First-principles data

* Sr2GeTe4 (space group P21/m, no. 11): r2SCAN+rVV10 mean energy of the filled tellurium 5p states measured from the valence band edge -2.10 eV
* Cs2KSmCl6 (space group Fm-3m, no. 225): r2SCAN+rVV10 average Bader volume per Cs atom 43.3 Å³, average Bader volume per K atom 18.7 Å³, average Bader volume per Sm atom 16.7 Å³, average Bader volume per Cl atom 37.4 Å³